First-principles data

| crystal | space group | case | method | computed bandgap energy [eV] |
|---|---|---|---|---|
| Ba2CaO3 | Immm | in the unit cell of Ba2SrO3 | DFT-HSE06 | 3.60 |
| RbK2P | Fm-3m | - | TASK | 3.15 |
| RuIr5 | Cmmm | +3% biaxial strain in the (001) plane, other dimensions held | DFT-PBEsol | 0.00 |
| BaRuP | P4/nmm | in the unit cell of SrRuP | DFT-PBEsol | 0.00 |
| Ti2Ni3Al | P4/mmm | in the unit cell of Ti2Ru3Al | AM05 | 0.00 |
| ScTiW4 | F-43m | - | DFT-HSE06 | 0.00 |
| Na2HgSiSe4 | I-42m | - | HISS | 2.74 |
| Ti2V3Ni | R-3m | - | DFT (LDA) | 0.00 |
| In2Al3GaP6 | P1 | - | DFT-HSE06 | 2.29 |
| NbRh2Zn | Fmmm | - | DFT (LDA) | 0.00 |
| Ga2Se2Te | I41md | - | MGGAC | 2.70 |
| RbCdP | P63/mmc | in the unit cell of KCdP | DFT-HSE06 | 1.18 |